Within DFT (r2SCAN), an extra C atom in amorphous Ta75Si25 (mean over cells, without zero-point energy) (remark: not checked against measurements; for H in metallic glasses such barriers are mostly above the measured ones; a learned potential made the glass) is found to have an apparent activation energy of permeation per atom, diamond reference of 0.83 eV.
an additional O atom in a-Pd$_{80}$Si$_{20}$ (in one cell, at the highest saddle of the easiest endless path, with nearby atoms Si 1.73, Si 1.96, Pd 2.24, Pd 2.26, Pd 2.32 Å away, without zero-point energy) was studied in RPBE on rescaled r²SCAN geometries (remark: not checked against measurements; for H in metallic glasses such barriers are mostly above the measured ones; a learned potential made the glass), where its activation energy Q$_{p}$ for permeation from gaseous triplet O$_{2}$ on a per-atom basis equals 0.70 eV and its diffusion activation energy equals 1.20 eV.